PbSiGe2 (P3m1) (-1.5% biaxial strain in the (0001) plane) was studied in DFT (LDA), where its N(E$_{F}$) equals 0.243 states/eV per atom.
Within DFT-PBEsol, HfNbNi$_{2}$ (P4/mmm) (under 6 GPa) is found to have a N(E$_{F}$) of 1.018 states/eV per atom.
SnGeTe2 (Pmn21) (at 4 GPa) was studied in rev-vdW-DF2, where its N(E$_{F}$) equals 0.075 states/eV per atom.
Within DFT-PBE, Sr$_{2}$TiRuO$_{6}$ (I4/m) is found to have a N(E$_{F}$) of 0.228 states/eV per atom, a spin polarization P close to the Fermi level of -99.44 % and a largest local spin magnetic moment μ$_{spin}$ of 1.372 Bohr magnetons.
MgTiAgTl (F$\bar{4}$3m) (in the MgHfAgTl lattice) was studied in DFT-PBE, where its N(E$_{F}$) equals 0.737 states/eV per atom, its average v$_{F}$ equals 2.477 10⁵ m/s and its largest local spin magnetic moment μ$_{spin}$ equals 0.000 Bohr magnetons.
TiV$_{3}$O$_{6}$ (R3) (-0.5% equibiaxial strain in (0001)) was studied in DFT-PBEsol, where its N(E$_{F}$) equals 0.584 states/eV per atom, its spin polarization P close to the Fermi level equals 40.04 %, its largest local spin magnetic moment μ$_{spin}$ equals 1.185 Bohr magnetons, its elastic strain energy equals 0.456 meV/atom and its average in-plane normal stress (+ tensile, − compressive) equals -1.486 GPa.
Within DFT-PBE, 2H-VTe$_{2}$ (P6$_{3}$/mmc) is found to have a N(E$_{F}$) of 0.325 states/eV per atom, a spin polarization P close to the Fermi level of -45.56 % and a largest local spin magnetic moment μ$_{spin}$ of 0.850 Bohr magnetons.
In experiments on Bi (R-3m), the shear modulus is 12 GPa (cast) and the Young's modulus is 31.7 GPa (298 K). Within TPSS, simple cubic Bi is found to have a N(E$_{F}$) of 0.567 states/eV per atom, an average v$_{F}$ of 16.81 10⁵ m/s, a modulus of rigidity (Hill average) of 16.86 GPa, a Young's modulus E in the Hill approximation of 45.46 GPa, an elastic stiffness c11 of 132.4 GPa and an elastic stiffness c12 of 8.73 GPa.
NiZnSn2 (P-3m1) was studied in optB86b-vdW, where its N(E$_{F}$) equals 0.401 states/eV per atom and its average v$_{F}$ equals 8.735 10⁵ m/s.
Within LAK, HfZrN (Cmmm) (under 4 GPa) is found to have a N(E$_{F}$) of 0.392 states/eV per atom.
ZrTaNbVC$_{4}$ (R3m) was studied in DFT-PBE, where its N(E$_{F}$) equals 0.425 states/eV per atom.
As measured, V2O3 (R-3c) at ambient pressure has an ordered moment of 1.2 μB (for V). corundum V$_{2}$O$_{3}$ (under 15 GPa) was studied in rSCAN, where its N(E$_{F}$) equals 0.195 states/eV per atom, its spin polarization P close to the Fermi level equals 18.85 % and its largest local spin magnetic moment μ$_{spin}$ equals 1.108 Bohr magnetons.
Within DFT-PBE, NbReS$_{2}$Se$_{2}$ (P$\bar{6}$m2) (under 6 GPa) (remark: doubtful) is found to have a N(E$_{F}$) of 0.559 states/eV per atom.
Ti$_{2}$CGe MAX phase (P6$_{3}$/mmc) (uniaxially strained by -0.75% along [0001]) was studied in LAK (remark: doubtful), where its N(E$_{F}$) equals 0.356 states/eV per atom.
Within LAK, PdNiSn$_{2}$ (Pmn2$_{1}$) is found to have a N(E$_{F}$) of 0.236 states/eV per atom.
CuO (Fm-3m) (at 12 GPa) was studied in WC, where its N(E$_{F}$) equals 0.671 states/eV per atom and its average v$_{F}$ equals 4.949 10⁵ m/s.
Within DFT-r2SCAN, ZnSiPSb (R3m) is found to have a N(E$_{F}$) of 0.517 states/eV per atom and an average v$_{F}$ of 4.615 10⁵ m/s.
EuFeTi$_{2}$O$_{6}$ (Fm$\bar{3}$m) (under 12 GPa) was studied in DFT-PBEsol, where its N(E$_{F}$) equals 0.850 states/eV per atom, its spin polarization P close to the Fermi level equals 18.41 % and its largest local spin magnetic moment μ$_{spin}$ equals 6.373 Bohr magnetons.
γ′-Fe$_{4}$C (+2% equibiaxial strain in (001)) was studied in DFT-PBE, where its N(E$_{F}$) equals 1.144 states/eV per atom, its spin polarization P close to the Fermi level equals -73.06 %, its largest local spin magnetic moment μ$_{spin}$ equals 3.084 Bohr magnetons, its elastic strain energy equals 8.749 meV/atom and its average in-plane normal stress (+ tensile, − compressive) equals 6.286 GPa.
Within WC, SnAl (P63/mmc) (remark: doubtful) is found to have a N(E$_{F}$) of 0.438 states/eV per atom and an average v$_{F}$ of 6.823 10⁵ m/s.
Within DFT-PBEsol, B1 TiC (+1% equibiaxial strain in (111)) is found to have a N(E$_{F}$) of 0.152 states/eV per atom, an elastic strain energy of 3.200 meV/atom and an average in-plane normal stress (+ tensile, − compressive) of 5.259 GPa.
Within DFT-r2SCAN, L12 Pt$_{3}$Pb (Pm$\bar{3}$m) (in the Pt$_{3}$Sn lattice) is found to have a N(E$_{F}$) of 0.279 states/eV per atom and an average v$_{F}$ of 3.129 10⁵ m/s.
Fe2AsBr (P3m1) (at 4 GPa) was studied in rVV10, where its N(E$_{F}$) equals 0.799 states/eV per atom, its average v$_{F}$ equals 1.235 10⁵ m/s and its largest local spin magnetic moment μ$_{spin}$ equals 1.914 Bohr magnetons.
Within r²SCAN+rVV10, NiPdSi$_{2}$ (P2$_{1}$) (under 8 GPa) is found to have a N(E$_{F}$) of 0.228 states/eV per atom.